We ran PBEsol on Ni2NbPO7 [Cm] (remark: not the ground state) and found that its ΔEf is -1.76 eV per atom.